Simulation summary

compound	symmetry	method	V/N [A^3/atom]
orthorhombic BaCaGeBi	Pmmm, no. 47	r2SCAN	31.7